Within PBEsol, the band of the rock of CH3 bonded to N (mixed with the antisymmetric deformation of CH3 bonded to N; the highest in wavenumber of 3 such; one mode per cell) at the reacting site after the step SiMe3(NMe2) → SiMe3* + NMe2* on clean p(2×2)-reconstructed Si(100) surface with asymmetric dimers (1.2 nm² cell) (remark: the product may have lower forms) is found to have a harmonic wavenumber of 1245 cm-1.
Within r2SCAN, interstitial H paired with Ga-site Al in hexagonal GaN (charge -1, Cs symmetry, local vibrational mode: the 5th highest of 6, in a phonon gap) (remark: its lab check passed, but had no case like this) is found to have a harmonic wavenumber of 394 cm-1.
Within PBEsol, the band of the up-and-down vibration of H bonded to three Ru (one mode per cell) at the reacting site after the step NH3 → NH2* + H* (NH3 dissociates at a bond to H) on bare Ru(0001) surface (1.0 nm² cell) (remark: such values missed their lab check in r2SCAN+rVV10; the product may have lower forms) is found to have a harmonic wavenumber of 1122 cm-1.
Within r²SCAN+rVV10, the band of the bend of OH bonded to two Zn (mixed with the Ga-O stretch of OH bonded to Ga; the 3rd highest in wavenumber of 3 such; one mode per cell) on amorphous InGaZnO4 with 6.9 OH per nm² (1.2 nm² cell) (remark: such values missed their lab check in r2SCAN+rVV10; one small patch, and a learned potential made the glass) is found to have a harmonic wavenumber of 614 cm-1.
Within r²SCAN+rVV10, the band of the Si-O stretch of OH bonded to Si (mixed with the motion of the slab's own bonds; the lower in wavenumber of 2 such; 11 modes per cell) on OH-functionalized 4H-SiC(0001) with one group per top-layer Si atom (1.0 nm² cell) (remark: an idealized termination) is found to have a harmonic wavenumber (intensity-weighted mean) of 854 cm-1 and a harmonic wavenumber with D in place of H of 852 cm-1.
Within PBEsol, the band of the umbrella of CH3 bonded to C (one mode per cell) at the reacting site after the step O-H* + ZnEt2 → O-ZnEt* + C2H6 on hydroxylated m-HfO2(-111) with 2.3 terminal and 2.3 bridging OH groups per nm² (1.3 nm² cell) (remark: such values missed their lab check in r2SCAN+rVV10; the product may have lower forms) is found to have a harmonic wavenumber of 1329 cm-1.
The band of the antisymmetric N-H stretch of hydrogen-bonded NH2 bonded to Si (one mode per cell) at the reacting site after the step N-H* + Hf(MeCp)2Me(OMe) → N-Hf(MeCp)2(OMe)* + CH4 on β-Si3N4(0001) (NH2: 6.0 nm⁻², NH: 6.0 nm⁻²) (1.5 nm² cell) was studied in r²SCAN+rVV10 (remark: such values missed their lab check in r2SCAN+rVV10; the product may have lower forms), where its harmonic wavenumber equals 3601 cm-1 and its harmonic wavenumber with D in place of H equals 2654 cm-1.
Within RPBE at r²SCAN's lattice, interstitial H paired with O-site N in monoclinic Ga2O3 (charge 0, at a 3-fold site of O, Cs symmetry, local vibrational mode: the 3rd highest of 3, a bend or wag of H across its bond to N) is found to have a harmonic wavenumber of 1179 cm-1.
C on O's site next to Sr on Hf's site in HfZrO4 (space group Pc) (polar orthorhombic phase, Hf and Zr in alternate (001) planes, charge +4, at a 3-fold site of O, C1 symmetry, local vibrational mode: the highest of 5, mainly a stretch of O-C) was studied in PBEsol at r²SCAN's lattice (remark: its lab check passed, but had no case like this; the structure changed as it relaxed), where its harmonic wavenumber equals 1521 cm-1.
A vacancy of O next to interstitial H in alpha-quartz SiO2 (space group P3221) (charge +1, C1 symmetry, local vibrational mode: the highest of 2 found about its light atoms, mainly a stretch of Si-H) was studied in PBEsol at r²SCAN's lattice (remark: further local modes may be missing), where its harmonic wavenumber equals 2246 cm-1.
A loss peak (mostly the O-H stretch of hydrogen-bonded OH bonded to two Al; the higher in wavenumber of 2 such) in the infrared difference spectrum (after less before, reacting groups only, field normal to the surface, 20 cm-1 line width) of the step O-H* + O-MoF5* → (O)2MoF4* + HF (earlier: MoF6 binds at O-H and loses F as HF) on hydroxylated α-Al2O3(0001), with 15.3 bridging OH per nm² (1.4 nm² cell) was studied in r²SCAN+rVV10 (remark: such values missed their lab check in r2SCAN+rVV10; the product may have lower forms), where its harmonic wavenumber equals 3827 cm-1.
Within ωB97X-D3(BJ), gaseous SiH2 (name: silylene) is found to have a harmonic wavenumber (mode 1 of 3 in ascending order) of 1035 cm-1, a harmonic wavenumber (mode 2 of 3 in ascending order) of 2084 cm-1 and a harmonic wavenumber (mode 3 of 3 in ascending order) of 2086 cm-1.
Within ωB97X-D3(BJ), gaseous SiOClBr (name: bromochlorooxosilicon) is found to have a harmonic wavenumber (mode 1 of 6 in ascending order) of 169 cm-1, a harmonic wavenumber (mode 2 of 6 in ascending order) of 252 cm-1, a harmonic wavenumber (mode 3 of 6 in ascending order) of 286 cm-1, a harmonic wavenumber (mode 4 of 6 in ascending order) of 434 cm-1, a harmonic wavenumber (mode 5 of 6 in ascending order) of 619 cm-1 and a harmonic wavenumber (mode 6 of 6 in ascending order) of 1295 cm-1.
The band of the Zn-O stretch of OH2 bonded to Zn (mixed with the skeletal bend at Zn bonded to four O; 4 modes per cell) on hydroxylated (10-10) surface of wurtzite ZnO (3.0 terminal OH/nm², 3.0 bridging OH/nm², 3.0 H2O/nm²) (1.3 nm² cell) was studied in PBEsol (remark: such values missed their lab check in r2SCAN+rVV10), where its harmonic wavenumber (intensity-weighted mean) equals 395 cm-1.
Within r2SCAN, interstitial H next to interstitial O in zinc-blende SiGe (space group F-43m) (an ordered alloy, charge +1, C1 symmetry, local vibrational mode: the 2nd highest of 5 found about its light atoms, a bend or wag of H across its bond to O) (remark: further local modes may be missing) is found to have a harmonic wavenumber of 1131 cm-1, a harmonic wavenumber (64-site cell, one k-point) of 1122 cm-1 and a harmonic wavenumber (¹⁸O in place of ¹⁶O at the defect's O) of 1127 cm-1.
The band of the O-H stretch of OH bonded to Ge (4 modes per cell) at the reacting site before the step O-H* + SiMe3(NMe2) → O-SiMe3* + HNMe2 on germanium (100)-(2×1) surface with one OH group and one hydrogen atom per dimer and the groups lined up on one side of the row (1.3 nm² cell) was studied in rev-vdW-DF2, where its harmonic wavenumber (intensity-weighted mean) equals 3622 cm-1.